DFT results

Formula	Symmetry	Theory	Remark	Result
V₆Nb	No. 148	HSEsol	doubtful: it relaxed to a cell whose proportions differ from the given one's by over 8%	atomic volume 13.4 Å^3/atom
KNaLiAsS₄	No. 82	r2SCANh	-	alloy formation enthalpy from the I-42m parent compounds KNa₂AsS₄ and KLi₂AsS₄ -9.204 meV per atom